Computed values

compound; symmetry; system; functional; result
YRu; No. 166; -; HSE06 hybrid DFT; "D(E) averaged from about 0.2 eV below to about 0.2 eV above E_F 0.559 states/eV per atom; average Fermi velocity 6.588 10⁵ m/s; Voigt–Reuss–Hill shear modulus 28.80 GPa; E_VRH 79.09 GPa; energy relative to the CsCl-type phase 413.2 meV per atom; Poisson's ratio (Hill) 0.373"
ScRuZn5; No. 123; ε_biax = -1.2% in the (001) plane; r²SCAN+D3(BJ)-ATM; "D(E) averaged from about 0.2 eV below to about 0.2 eV above E_F 0.549 states/eV per atom; strain energy per atom 1.426 meV per atom; average in-plane stress (σ_xx + σ_yy)/2 (tensile > 0) -0.978 GPa"
BaPb; No. 2; -; HISS; D(E) averaged from about 0.2 eV below to about 0.2 eV above E_F 0.343 states/eV per atom
ordered Ta0.5Nb0.5C; No. 187; 20 GPa; MS0; "D(E) averaged from about 0.2 eV below to about 0.2 eV above E_F 0.363 states/eV per atom; average Fermi velocity 4.812 10⁵ m/s"
ScWF6; Fm-3m; -; SCAN; D(E) averaged from about 0.2 eV below to about 0.2 eV above E_F 1.328 states/eV per atom
Zr3NbAl2C2; No. 156; in the Zr3NbIn2C2 lattice; DFT-LDA; D(E) averaged from about 0.2 eV below to about 0.2 eV above E_F 0.394 states/eV per atom
V7Mo2; No. 12; ε_biax = +2.25% in the (100) plane; BEEF-vdW; D(E) averaged from about 0.2 eV below to about 0.2 eV above E_F 1.377 states/eV per atom
Ni3In2Bi; No. 191; ε_biax = +1.5% in the (0001) plane; OFR2; "D(E) averaged from about 0.2 eV below to about 0.2 eV above E_F 0.727 states/eV per atom; strain energy per atom 5.381 meV per atom; average in-plane stress (σ_xx + σ_yy)/2 (tensile > 0) 3.130 GPa"
Pt2Ni2AgRu3; No. 107; in the Pt2Ni2CuRu3 lattice; HSE06 hybrid DFT; D(E) averaged from about 0.2 eV below to about 0.2 eV above E_F 0.840 states/eV per atom
Pd6NiBi; P4/mmm; -; MS-B86bl; "D(E) averaged from about 0.2 eV below to about 0.2 eV above E_F 1.474 states/eV per atom; spin polarisation near the Fermi level -47.80 %; largest local spin magnetic moment μ_spin 0.835 μB"
Fe3Ir; No. 123; ε_biax = +3.6% in the (001) plane; WC; "D(E) averaged from about 0.2 eV below to about 0.2 eV above E_F 0.848 states/eV per atom; average Fermi velocity 3.076 10⁵ m/s; spin polarisation near the Fermi level -9.20 %; largest local spin magnetic moment μ_spin 2.740 μB"
TaRhCo4; No. 216; -; mBEEF; "D(E) averaged from about 0.2 eV below to about 0.2 eV above E_F 0.968 states/eV per atom; spin polarisation near the Fermi level -53.19 %; largest local spin magnetic moment μ_spin 1.727 μB"